DFT results

| crystal | system | method | remark | result |
|---|---|---|---|---|
| bare W(110) | C atom (bonded to 2 C and N, and to W of the surface; C-C 1.42 to 1.46 Å, C-N 1.44 Å, C-surface W 2.43 Å) of intact adsorbed benzotriazole, coverage 0.88 per nm² | RPBE ΔSCF on r2SCAN+rVV10 geometries | its lab check passed, but had no case like this | core-level C 1s binding energy (from the Fermi level, calibrated to one measured line) 285.76 eV |
| amorphous Al2O3 with 7.2 OH groups/nm² | C atom (bonded to 4 C; one of 2 alike) of intact adsorbed 2,2,6,6-tetramethyl-3,5-heptanedione (enol), surface coverage 0.45 nm⁻² | r2SCAN ΔSCF on r2SCAN+rVV10 geometries | its lab check passed, but had no case like this; one small patch, and a learned potential made the glass; the surface is metastable, as it has a lower form | core-level C 1s binding energy (from the vacuum level of the adsorbate-free surface, calibrated to one measured line) 290.78 eV |
| trimethylsilylated α-cristobalite SiO2(101) (2.4 OSiMe3/nm², 2.4 OH/nm²) | C atom (in a molecule with no bond to the surface; bonded to 3 H and C; one of 6 alike) of intact adsorbed Mo(NtBu)2(NMe2)2, surface coverage 0.61 nm⁻² | r2SCAN ΔSCF on r2SCAN+rVV10 geometries | its lab check passed, but had no case like this; one of several forms of this termination | core-level C 1s binding energy (from the vacuum level of the adsorbate-free surface, calibrated to one measured line) 289.28 eV |
| fluorinated monoclinic HfO2(-111), with 18.3 F per nm² | C atom (bonded to 3 H and C; C-C 1.51 Å; one of 3 alike) of intact adsorbed Si(OEt)4, coverage 0.76 per nm² | PBEsol ΔSCF on r2SCAN+rVV10 geometries | its lab check passed, but had no case like this; the surface is metastable, as it has a lower form; a bond of the surface opens | core-level C 1s binding energy (from the vacuum level of the adsorbate-free surface, calibrated to one measured line) 291.88 eV |
| OH-terminated anatase TiO2(001) (4.7 terminal OH nm⁻²) | C atom (in C9H24N3Ti; bonded to 2 H, N and C; one of 3 alike) of the adsorbed product of the step O-H* + Ti(NEtMe)4 → O-Ti(NEtMe)3* + HNEtMe, surface coverage 0.78 nm⁻² | HSE06 ΔSCF on r2SCAN+rVV10 geometries | its lab check passed, but had no case like this; the real surface's full reconstruction is left out; the product may have lower forms | core-level C 1s binding energy (from the vacuum level of the adsorbate-free surface, calibrated to one measured line) 290.66 eV |
| amorphous Si3N4 surface with 4.3 NH2 and 4.3 NH groups per nm² | C atom (in C11H20O2; bonded to 3 H and C; one of 6 alike) of reacted 2,2,6,6-tetramethyl-3,5-heptanedione (enol) (inserted into a surface Si-N bond), surface coverage 0.43 nm⁻² | r2SCAN ΔSCF on r2SCAN+rVV10 geometries | its lab check passed, but had no case like this; one small patch, and a learned potential made the glass; the surface is metastable, as it has a lower form; other products may be lower | core-level C 1s binding energy (from the vacuum level of the adsorbate-free surface, calibrated to one measured line) 288.62 eV |
| hydroxylated m-ZrO2(-111) at a bridging OH coverage of 4.5 nm⁻² | C atom (bonded to H, 2 C and Ru; one of 4 alike) of intact adsorbed tricarbonyl(1,3-cyclohexadiene)ruthenium, surface coverage 0.75 nm⁻² | HSE06 ΔSCF on r2SCAN+rVV10 geometries | its lab check passed, but had no case like this | core-level C 1s binding energy (from the vacuum level of the adsorbate-free surface, calibrated to one measured line) 289.70 eV |
| hydroxyl-terminated wurtzite ZnO(0001) with bridging OH at a surface density of 5.6 nm⁻² | C atom (in CH3Ga; bonded to 3 H and Ga) of the adsorbed product of the step O-H* + O-GaMe2* → (O)2GaMe* + CH4 (earlier: GaMe3 binds at O-H and loses Me as CH4), surface coverage 0.92 nm⁻² | r2SCAN ΔSCF on r2SCAN+rVV10 geometries | its lab check passed, but had no case like this; the slab has an unscreened polarization field; the slab's own field lowers the top's lines by roughly 0.2 eV against the substrate's; the product may have lower forms | core-level C 1s binding energy (from the vacuum level of the adsorbate-free surface, calibrated to one measured line) 287.32 eV |
| clean Cu(110) | C atom (in C2H6Al; bonded to 3 H and Al, and to Cu of the surface) of the adsorbed product of the step AlMe3 → AlMe2* + Me*, surface coverage 0.93 nm⁻² | r2SCAN ΔSCF on r2SCAN+rVV10 geometries | its lab check passed, but had no case like this; the product may have lower forms | core-level C 1s binding energy (from the Fermi level, calibrated to one measured line) 283.68 eV |
| (OH + H)/Ge(100)-(2×1) (one pair per dimer, all OH on one side of the row) | C atom (in C2H5Zn; bonded to 2 H, C and Zn) of reacted ZnEt2 (split into C2H6OZn (with OH from the slab, on O) and C2H5 (on Ge)), surface coverage 0.78 nm⁻² | r2SCAN ΔSCF on r2SCAN+rVV10 geometries | its lab check passed, but had no case like this; other products may be lower | core-level C 1s binding energy (from the vacuum level of the adsorbate-free surface, calibrated to one measured line) 288.35 eV |
| (OH + H)/Si(100)-(2×1) (one pair per dimer, all OH on one side of the row) | C atom (in a molecule with no bond to the surface; bonded to 3 H and C) of intact adsorbed EtCOOH, surface coverage 0.85 nm⁻² | HSE06 ΔSCF on r2SCAN+rVV10 geometries | the surface is metastable, as it has a lower form; at best metastable, as a reacted form is lower | core-level C 1s binding energy (from the vacuum level of the adsorbate-free surface, calibrated to one measured line) 289.96 eV |
| clean Rh(111) | C atom (bonded to 3 H and N) of intact adsorbed HNEtMe, surface coverage 1.01 nm⁻² | r2SCAN ΔSCF on r2SCAN+rVV10 geometries | its lab check passed, but had no case like this | core-level C 1s binding energy (from the Fermi level, calibrated to one measured line) 285.58 eV |
| clean Pd(111) | C atom (bonded to 3 H and N; one of 4 alike) of intact adsorbed SiMe2(NMe2)2, surface coverage 0.95 nm⁻² | PBEsol ΔSCF on r2SCAN+rVV10 geometries | its lab check passed, but had no case like this | core-level C 1s binding energy (from the Fermi level, calibrated to one measured line) 285.31 eV |
| clean Ta(110) | C atom (in C3H7O; bonded to H, O and 2 C) of reacted iPrOH (split into C3H7O (on Ta) and H (on Ta)), surface coverage 0.81 nm⁻² | PBEsol ΔSCF on r2SCAN+rVV10 geometries | other products may be lower | core-level C 1s binding energy (from the Fermi level, calibrated to one measured line) 286.39 eV |
| hydroxylated bixbyite In2O3(111), with 3.4 bridging OH per nm² | C atom (in C9H17N2Zr; bonded to H, 2 C and Zr; one of 5 alike) of the adsorbed product of the step O-H* + ZrCp(NMe2)3 → O-Zr(C5H5)(NMe2)2* + HNMe2, coverage 0.56 per nm² | HSE06 ΔSCF on r2SCAN+rVV10 geometries | its lab check passed, but had no case like this; the product may have lower forms | core-level C 1s binding energy (from the vacuum level of the adsorbate-free surface, calibrated to one measured line) 289.62 eV |
| O-covered Pt(111) (0.25 ML, fcc sites, 2×2) | C atom (in C9H9O3Ru; bonded to O and Ru, and to Pt of the surface; C-O 1.17 Å, C-Ru 2.18 Å, C-surface Pt 2.02 Å) of the adsorbed product of the step Ru(dmbd)(CO)3 → C9H9O3Ru* + H* (Ru(dmbd)(CO)3 dissociates at a C-H bond of one of the diene's methyls; dmbd = 2,3-dimethylbutadiene), surface coverage 0.94 nm⁻² | RPBE ΔSCF on r2SCAN+rVV10 geometries | its lab check passed, but had no case like this; the program warned about the relaxation's electronic state; the product may have lower forms | core-level C 1s binding energy (from the Fermi level, calibrated to one measured line) 285.43 eV |
| amorphous Ta2O5 with 4.7 OH per nm² | C atom (in C6H18N3Ta; bonded to 3 H and N; one of 6 alike) of the adsorbed product of the step O-H* + O-Ta(NMe2)4* → (O)2Ta(NMe2)3* + HNMe2 (earlier: Ta(NMe2)5 binds at O-H and loses NMe2 as HNMe2), coverage 0.79 per nm² | PBEsol ΔSCF on r2SCAN+rVV10 geometries | its lab check passed, but had no case like this; one small patch, and a learned potential made the glass; the surface is metastable, as it has a lower form; the product may have lower forms | core-level C 1s binding energy (from the vacuum level of the adsorbate-free surface, calibrated to one measured line) 290.53 eV |
| bare θ-TaN(0001), ending in Ta | C atom (in CH2O; bonded to H and O, and to 3 Ta of the surface) of reacted HCOOH (split into CH2O (on Ta) and O (on Ta)), surface coverage 1.12 nm⁻² | PBEsol ΔSCF on r2SCAN+rVV10 geometries | its lab check passed, but had no case like this; the surface is metastable, as it has a lower form; other products may be lower | core-level C 1s binding energy (from the Fermi level, calibrated to one measured line) 284.66 eV |
| clean Ru(0001) | C atom (bonded to 3 H and C; one of 6 alike) of intact adsorbed 2,2,6,6-tetramethyl-3,5-heptanedione (enol), surface coverage 0.63 nm⁻² | PBEsol ΔSCF on r2SCAN+rVV10 geometries | its lab check passed, but had no case like this | core-level C 1s binding energy (from the Fermi level, calibrated to one measured line) 283.93 eV |
| clean Al(111) | C atom (in C5H5; bonded to H and 2 C, and to Al of the surface) of the adsorbed product of the step CoCp2 → Co(C5H5)* + C5H5*, surface coverage 0.91 nm⁻² | r2SCAN ΔSCF on r2SCAN+rVV10 geometries | its lab check passed, but had no case like this; the product may have lower forms | core-level C 1s binding energy (from the Fermi level, calibrated to one measured line) 284.25 eV |
| clean Co(0001) | C atom (in C11H10Co2O5; bonded to O and Co, and to Co of the surface) of the adsorbed product of the step CCTBA → CO* + C11H10Co2O5* (CCTBA dissociates at its Co-C bond), surface coverage 1.19 nm⁻² | RPBE ΔSCF on r2SCAN+rVV10 geometries | its lab check passed, but had no case like this; the product may have lower forms | core-level C 1s binding energy (from the Fermi level, calibrated to one measured line) 285.51 eV |
| bare Mo(110) | C atom (bonded to H, 2 C and Ru, and to Mo of the surface) of intact adsorbed Ru(EtCp)2, coverage 0.89 per nm² | PBEsol ΔSCF on r2SCAN+rVV10 geometries | its lab check passed, but had no case like this; partly dissociated, with a bond stretched by over 18% | core-level C 1s binding energy (from the Fermi level, calibrated to one measured line) 284.38 eV |
| clean (10-10)-oriented AlN surface | C atom (in C6H16NSi; bonded to 3 H and C; C-C 1.53 Å) of reacted SiH3(NiPr2) (split into C6H16NSi (on Al and N) and H (on Al)), surface coverage 1.08 nm⁻² | PBEsol ΔSCF on r2SCAN+rVV10 geometries | its lab check passed, but had no case like this; other products may be lower | core-level C 1s binding energy (from the vacuum level of the adsorbate-free surface, calibrated to one measured line) 289.99 eV |
| clean diamond(100)-(2×1) surface with symmetric dimers | C atom (in C2H3O2; bonded to 3 H and C) of reacted acetic acid (split into C2H3O2 (on C) and H (on C)), surface coverage 0.99 nm⁻² | r2SCAN ΔSCF on r2SCAN+rVV10 geometries | other products may be lower | core-level C 1s binding energy (from the vacuum level of the adsorbate-free surface, calibrated to one measured line) 290.36 eV; core-level C 1s binding-energy shift (relative to the substrate's own line) -0.59 eV; initial-state part of the C 1s shift (relative to the substrate's own line) -1.92 eV; final-state (screening) part of the C 1s shift (relative to the substrate's own line) 1.33 eV |
| amorphous Si2N2O surface bearing 1.7 NH2, 3.4 OH and 3.4 NH nm⁻² | C atom (in C2HF3O2; bonded to 3 F and C) of reacted CF3COOH (inserted into a surface Si-N bond), surface coverage 0.85 nm⁻² | HSE06 ΔSCF on r2SCAN+rVV10 geometries | its lab check passed, but had no case like this; one small patch, and a learned potential made the glass; the surface is metastable, as it has a lower form; other products may be lower | core-level C 1s binding energy (from the vacuum level of the adsorbate-free surface, calibrated to one measured line) 297.51 eV |